Calculated properties

GeH3 + I⁺ + 2e⁻ channel in the electron ionization of gas-phase GeH3I / ωB97M-V//ωB97X-D3(BJ) (remark: not checked against measurements) / thermochemical threshold energy at 0 K: 13.07 eV
gas-phase negative ion formation via e⁻ + SFCl → SCl⁻ + F / r2SCAN-D4//ωB97X-D3(BJ) (remark: not checked against measurements) / thermochemical threshold energy at 0 K: 1.16 eV
dissociative electron capture by gaseous Mn(CO)2 to form the Mn(CO)⁻ anion and neutral CO / PBE0-D3(BJ)//ωB97X-D3(BJ) (remark: not checked against measurements) / thermochemical threshold energy at 0 K: 0.53 eV
gas-phase dissociative electron attachment e⁻ + BH3(SMe2) → BH2(SMe2)⁻ (as loosely held pieces) + H / B2GP-PLYP-D3(BJ)//ωB97X-D3(BJ) (remark: not checked against measurements) / thermochemical threshold energy at 0 K: 2.42 eV
the gas-phase dissociative electron attachment e⁻ + InMe3(OH2) → InMe3⁻ + H2O / PBE0-D3(BJ)//ωB97X-D3(BJ) (remark: not checked against measurements) / thermochemical threshold energy at 0 K: 0.12 eV
the gas-phase dissociative ionization e⁻ + SiF3(NiPr2) → SiF2(NiPr2) + F⁺ + 2 e⁻ / ωB97M-V//ωB97X-D3(BJ) (remark: not checked against measurements) / thermochemical threshold energy at 0 K: 24.47 eV
IrCl4 + O⁺ + 2e⁻ channel in the electron ionization of gas-phase IrOCl4 / r2SCAN-D4//ωB97X-D3(BJ) (remark: not checked against measurements) / thermochemical threshold energy at 0 K: 17.00 eV
gas-phase negative ion formation via e⁻ + HfOBr2 → HfOBr⁻ + Br / r2SCAN-D4//ωB97X-D3(BJ) (remark: not checked against measurements) / thermochemical threshold energy at 0 K: 2.69 eV
gas-phase dissociative electron attachment e⁻ + MoCp2Cl → MoCpCl + Cp⁻ / B2GP-PLYP-D3(BJ)//ωB97X-D3(BJ) (remark: not checked against measurements) / thermochemical threshold energy at 0 K: 2.01 eV
loss of Cl⁻ from CF3Cl on gas-phase electron attachment to leave neutral CF3 / r2SCAN-D4//ωB97X-D3(BJ) (remark: not checked against measurements) / thermochemical threshold energy at 0 K: 0.01 eV
gas-phase dissociative electron attachment e⁻ + SiCl4(PMe3) → SiCl3(PMe3) + Cl⁻ / B2GP-PLYP-D3(BJ)//ωB97X-D3(BJ) (remark: not checked against measurements) / thermochemical threshold energy at 0 K: 0.63 eV
the gas-phase dissociative electron attachment e⁻ + CuCl(C2H4) → CuCl⁻ + C2H4 / PBE0-D3(BJ)//ωB97X-D3(BJ) (remark: not checked against measurements) / thermochemical threshold energy at 0 K: 0.31 eV
the gas-phase ion-pair formation e⁻ + MnCl(CO)2 → MnCl(CO)⁻ + CO⁺ + e⁻ / PBE0-D3(BJ)//ωB97X-D3(BJ) (remark: not checked against measurements) / thermochemical threshold energy at 0 K: 13.48 eV
gas-phase ion-pair formation e⁻ + PH2(vinyl) → PH2⁻ + C2H3⁺ + e⁻ / B2GP-PLYP-D3(BJ)//ωB97X-D3(BJ) (remark: not checked against measurements) / thermochemical threshold energy at 0 K: 10.86 eV
gas-phase dissociative electron attachment e⁻ + BH2(iPr) → BH(iPr)⁻ + H / B2GP-PLYP-D3(BJ)//ωB97X-D3(BJ) (remark: not checked against measurements; a ground state's spin is unsure) / thermochemical threshold energy at 0 K: 4.31 eV
the gas-phase dissociative electron attachment e⁻ + YFCl2 → YCl2 + F⁻ / r2SCAN-D4//ωB97X-D3(BJ) (remark: not checked against measurements) / thermochemical threshold energy at 0 K: 3.50 eV